Q: What does PBE0-D3(BJ)//ωB97X-D3(BJ) give for the gas-phase dissociation V(O)Me2 → V(O)Me + CH3 (remark: not checked against measurements)?
A: The bond strength (BDE, 0 K) is 2.43 eV.